First-principles data

When the point defect $\mathrm{Pt_{Pd}}^{×}$ in PtPdF$_5$ (space group C2/c) (28-atom cell) is calculated with r2SCAN meta-GGA, the mean outward displacement of first-shell atoms from the defect site is -0.037 Å and the largest displacement of a host atom is 0.477 Å.
We ran DFT (PBEsol) on the point defect $\mathrm{V_{P}}^{×}$ (site 1 of 4) in PbP$_2$O$_6$ (space group P2$_1$/c) (72-atom cell) and found that its total spin magnetic moment of the cell is 1 μB and its maximum local spin moment is 0.302 μB.
We ran DFT (PBEsol) on the point defect $\mathrm{Br_{Te}}$ in ScSbTe (space group I4/mmm) (1 in 10) (remark: doubtful) and found that its energy of substitution is -0.71 eV.
We ran r2SCAN meta-GGA on the point defect $\mathrm{Si_{Ru}}$ in orthorhombic RuB$_2$ (1 in 8) and found that its energy of substitution is 3.07 eV.
When Ca$_2$FePbO$_6$ (space group P2$_1$/c) is calculated with HSE06 hybrid DFT (remark: not the ground state), the cell length a is 5.427 Å, the cell length b is 5.794 Å and the c-axis length is 9.399 Å.
We ran HSE06+D3(BJ) on the point defect $\mathrm{Si_{Sb}}$ in stibioclaudetite (SbAsO$_3$) (1 in 8) and found that its calculated widest gap in the density of states around E$_F$ is 2.938 eV, its calculated energy gap between occupied and unoccupied states is 2.938 eV, its total spin magnetic moment of the cell is 1 μB and its maximum local spin moment is 0.143 μB.
When a (010) film of Cu2SnS3 (about 11 Å thick (on the ordered crystal's own axes)) is calculated with HSE06 hybrid DFT (remark: doubtful), the calculated energy gap is 0.87 eV.
When the point defect $\mathrm{O_{N}}$ in a sheet of AlB$_2$N$_3$ (16.7% O) is calculated with WC (remark: doubtful), the VBM depth below vacuum is 3.87 eV.
When Ga2Al5PAs6 (space group Cm) is calculated with DFT (PBEsol), the cell length a is 28.48 Å, the cell length b is 3.992 Å and the c-axis length is 5.633 Å.
We ran HSE06 hybrid DFT on Zn$_5$In$_2$TeSe$_7$ (space group Cm) and found that its atomic volume is 25.8 Å³/atom.
We ran HSE06 hybrid DFT on a SnGe$_3$(110) slab (space group Pmm2) (10.6 Å film, hydrogen-capped) and found that its calculated energy gap is 1.38 eV.
When the point defect $\mathrm{V_{Se}}^{×}$ (site 1 of 3) in ZnGaAlSe$_3$Te (space group P1) (35-atom cell, from the pure elements) is calculated with r2SCAN meta-GGA, the defect formation energy is 3.10 eV.
We ran DFT (PBEsol) on Rb$_3$K$_2$LiBi$_2$ (space group R$\bar{3}$m) (remark: doubtful: the gap is so narrow that the bands may be inverted) and found that its m$_h$* (harmonic average over directions) is 1.044 m0.
We ran HSE06 hybrid DFT on MnRuIrGe (space group F$\bar{4}$3m) and found that its average DOS within approximately ±0.2 eV of the Fermi level is 0.341 states/eV per atom, its spin polarisation of the electronic states near the Fermi level is 72.75 % and its maximum local spin moment is 4.043 μB.
When Ag$_2$CuAl$_2$ (space group Imm2) is calculated with r2SCAN meta-GGA, the average DOS within approximately ±0.4 eV of the Fermi level is 0.293 states/eV per atom.
When the (010) surface of Ti2N2S (space group Cmc21) (5.9 Å film) is calculated with r2SCAN meta-GGA, the electron affinity is 3.57 eV.